DFT results

According to HSE06, Sc2Ga3AlN6 [Cmmm] has a formation energy of -0.86 eV/atom.